Computed values

amorphous HfO2 surface bearing 6.7 OH groups per nm², reaction O-H* + RuO4 → O-RuO3(OH)*, 1.19 nm² slab cell, gas phase at 10 Pa
functional: transition-state theory on rev-vdW-DF2//r²SCAN+rVV10
remark: this method missed its lab check on sticking probabilities; a structure isn't fully relaxed; one patch of a glass that a learned potential made
Arrhenius activation energy of the reaction from the adsorbed state (250 °C): 1.23 eV
log10 of the rate constant of the reaction from the adsorbed state in s⁻¹ (250 °C): -0.5
log10 of the forward rate per site in s⁻¹, ignoring the reverse reaction (250 °C): -6.8

van der Waals stack of two oppositely oriented PtSe2 monolayers in the AbC AcB arrangement, stacking listed bottom to top, anions in uppercase
functional: HSE06-D3(BJ) on r²SCAN+rVV10 geometries
remark: not checked against measurements
electrostatic potential step (vacuum above minus below): 85.2 mV

an adlayer of TiCp on Si-terminated TiSi(210) (axes b < c < a), 1.95 nm² cell
functional: r²SCAN+rVV10//rev-vdW-DF2
remark: not checked against measurements
mean formation energy per adsorbate (0.5 per nm², against Ti(s), CH4(g) and H2(g)): 4.67 eV
mean formation energy per adsorbate (1.5 per nm², against Ti(s), CH4(g) and H2(g)): 4.67 eV
mean formation energy per adsorbate (2.6 per nm², against Ti(s), CH4(g) and H2(g)): 4.71 eV
mean formation energy per adsorbate (3.6 per nm², against Ti(s), CH4(g) and H2(g)): 4.74 eV

gas-phase reaction PH2(iPr) → PH + C3H8
functional: r²SCAN-D4//PBE0-D3(BJ)
remark: not checked against measurements
reaction enthalpy at 298 K: 187.1 kJ/mol